First-principles data

At the r²SCAN level, rhombohedral Th2W2Fe15 in R-3m shows a magnetic moment of 1.85 μ_B/atom. At the r²SCAN level, orthorhombic MgBeSi2N4 in Pmn2_1 shows a magnetic moment of 0.00 μ_B/atom. At the r²SCAN level, Ba2TaMoO6 in Pmma shows a magnetic moment of 0.00 μ_B/atom. According to r²SCAN, orthorhombic Li2MnN2H2 in Ibam has a magnetic moment of 0.00 μ_B/atom. According to PBE, orthorhombic IrGa2 in Cmcm has a magnetic moment of 0.00 μ_B/atom. At the r²SCAN+U level, monoclinic MnSeO3 (manganese selenite) in P2_1/c shows a magnetic moment of 0.00 μ_B/atom. At the r²SCAN level, monoclinic ordered Na1.5Li0.5GeO3 in C2/m shows a magnetic moment of 0.00 μ_B/atom. At the r²SCAN level, YHfO2N in P212121 shows a magnetic moment of 0.00 μ_B/atom. At the r²SCAN level, NaLi4TaO5 in C2/m shows a magnetic moment of 0.00 μ_B/atom. At the r²SCAN+rVV10 level, MgO2 in Pa-3 shows a magnetic moment of 0.00 μ_B/atom. At the r²SCAN level, rhombohedral La2Fe5Ge2 in R-3m shows a magnetic moment of 0.46 μ_B/atom. At the HSE06 level, tetragonal CaLu2O2F4 in I4/mmm shows a magnetic moment of 0.00 μ_B/atom. According to r²SCAN+rVV10, trigonal Mg2CdP2 in P3m1 has a magnetic moment of 0.00 μ_B/atom. At the r²SCAN level, BaMgBi2 in Imm2 shows a magnetic moment of 0.00 μ_B/atom. At the r²SCAN level, tetragonal YMo2Ga4 in I4/mmm shows a magnetic moment of 0.00 μ_B/atom. According to r²SCAN, orthorhombic Cr2MnSi6 in Fmmm has a magnetic moment of 0.00 μ_B/atom. At the r²SCAN level, orthorhombic TaMnFe in Cmcm shows a magnetic moment of 0.00 μ_B/atom. At the r²SCAN+U+rVV10 level, rhombohedral Co2TiO4 (cobalt orthotitanate) in R3m shows a magnetic moment of 0.43 μ_B/atom. According to LAK, tetragonal KMgP in P4/nmm has a magnetic moment of 0.00 μ_B/atom. At the r²SCAN level, tetragonal RbCaCl2F in P4/mmm shows a magnetic moment of 0.00 μ_B/atom. At the r²SCAN+rVV10 level, monoclinic TlNbOCl4 in C2 shows a magnetic moment of 0.00 μ_B/atom. At the r²SCAN+D4 level, tetragonal AgI (silver iodide) in P4_2/ncm shows a magnetic moment of 0.00 μ_B/atom. At the HSEsol level, tetragonal CsLiMgTe2 in I-4m2 shows a magnetic moment of 0.00 μ_B/atom. At the r²SCAN level, hexagonal Ti2V3P3 in P6_3/mcm shows a magnetic moment of 0.00 μ_B/atom. According to r²SCAN, monoclinic TlPbP2Se6 in Pc has a magnetic moment of 0.00 μ_B/atom. According to r²SCAN+rVV10, BaAu2Se2 in P41212 has a magnetic moment of 0.00 μ_B/atom. According to r²SCAN+U, CuMnVO6 in P21/m (remark: the magnetic order is undecided) has a magnetic moment of 0.33 μ_B/atom. At the r²SCAN+U level, orthorhombic BaLaAgFeO5 in Pmmm shows a magnetic moment of 0.00 μ_B/atom. According to PBE+U, cubic V2SiO4 in Fd-3m has a magnetic moment of 0.00 μ_B/atom. At the PBE level, orthorhombic K3Br3F10 in Cmmm shows a magnetic moment of 0.00 μ_B/atom. At the r²SCAN level, tetragonal LiBe3O2F3 in I-4m2 shows a magnetic moment of 0.00 μ_B/atom. At the PBE level, tetragonal ThSiTe in I4/mmm shows a magnetic moment of 0.00 μ_B/atom.